CaPtGeSi2 (I4mm) | HISS | density of states within about 0.4 eV of the Fermi level: 0.219 states/eV per atom
NaPdTl2F6 (I4/mmm), neutral Pd interstitial, 30-atom cell | r2SCAN+SOC | density of states within about 0.4 eV of the Fermi level: 0.264 states/eV per atom
Fe4Al3Si (P4/mmm), Pb substituting for Al (14-fold site), 1 in 12 | r²SCAN | density of states within about 0.4 eV of the Fermi level: 0.754 states/eV per atom | spin polarisation near the Fermi level: -38.87 % | net spin moment of the cell: 6.734 μB | largest spin moment on one atom: 1.061 μB
V3Al (Fm-3m) | PBEsol (remark: doubtful: the average over energy may be far from the value at the Fermi level itself, and can even change the other way) | density of states within about 0.4 eV of the Fermi level: 1.151 states/eV per atom
Pd3AgSe6 (R3), Te substituting for Se (site 1 of 2), 1 in 24 | HSE12 (remark: doubtful) | density of states within about 0.4 eV of the Fermi level: 0.296 states/eV per atom
TiNbWN3 (P-6), point defect W_Ti⁰, 36-atom cell | PBEsol | density of states within about 0.4 eV of the Fermi level: 0.153 states/eV per atom
Sc2Co3Si (P63/mmc) | PBEsol | density of states within about 0.4 eV of the Fermi level: 0.948 states/eV per atom
AlSnS2 (R-3m), point defect v_S⁰, 28-atom cell | HSE03 | density of states within about 0.4 eV of the Fermi level: 0.115 states/eV per atom
Hf3ZrIn3 (P63/m) | rev-vdW-DF2 | density of states within about 0.4 eV of the Fermi level: 0.710 states/eV per atom
Ti5In3 (P63/mcm), Ga substituting for In, 1 in 12 | HSE06 | density of states within about 0.4 eV of the Fermi level: 0.730 states/eV per atom
Mg3RhPt2 (P-3m1), point defect Pt_Mg⁰ (next to 7 Pt and 1 Rh), 48-atom cell | r2SCAN+SOC | density of states within about 0.4 eV of the Fermi level: 0.283 states/eV per atom
Mo2PtAl9 (R3), point defect v_Mo⁰ (next to 12 Al), 48-atom cell | LDA | density of states within about 0.4 eV of the Fermi level: 0.451 states/eV per atom
cubic trivanadium silicide, point defect Ga_Si, 1 in 8 | PBEsol | density of states within about 0.4 eV of the Fermi level: 1.252 states/eV per atom
MgAgZn2Se4 (I-42m), point defect Cu_Zn, 1 in 8 | r²SCAN | density of states within about 0.4 eV of the Fermi level: 0.538 states/eV per atom
AlB2-type yttrium diboride | r2SCAN+D3(BJ)-ATM+SOC | density of states within about 0.4 eV of the Fermi level: 0.292 states/eV per atom
half-Heusler MgNiSb, point defect Cd_Mg, 1 in 8 | HSE06 | density of states within about 0.4 eV of the Fermi level: 0.361 states/eV per atom